Calculated properties

crystal  symmetry  system  theory  remark  maximum site-projected spin moment [μB]
BaBi2MnO8  C2/m  -  DFT-HSE06  -  2.929
FeNbO6Ta  Cm  spins parallel  TASK  -  3.728
Cr5Ir  P4/mmm  -  DFT (LDA)  doubtful: the smearing may have much effect on the result  0.000
Ba2RuFeO6  I4/mmm  -  DFT-r2SCAN  -  4.035
Ag2MnSSe3Si  Cm  -  DFT (LDA)  -  4.430
C6Cu3FeN6  P-31m  -1% biaxial strain in the (11-20) plane  DFT-HSE06  -  0.945
Ni2O6SnZr  R3  spins ferromagnetic  DFT-HSE06  -  1.722
FMnO  P4_12_12  -  DFT-PBEsol  not the ground state  3.393